{"formula": "orthorhombic molybdenum carbide Mo2C", "sg": "Pbcn", "case": "Cl trapped at a vacancy of Mo, V_Mo-trapped Cl, 3 Mo/4 C coordination, host C relaxed away from lattice sites, V_Mo formation counted, referenced to Cl2(g) and pure Mo", "xc": "RPBE on rescaled r2SCAN geometries", "remark": "not checked against measurements", "heat of solution without zero-point correction [eV]": 3.86, "solution energy with zero-point vibrational energy (ZPVE) evaluated at the r2SCAN level [eV]": 3.90}
{"formula": "extra scandium atom in amorphous hydrogenated silicon carbide (a-SiC:H) with H content of 42%", "case": "for q = 0, averaged over cells with only the lowest-energy site of each counted", "xc": "HSE06 on r2SCAN geometries", "remark": "not checked against measurements; the glass is a bond-switching model; charge or spin leaves the guest in some cells", "solution energy relative to an isolated Sc atom [eV]": -3.14}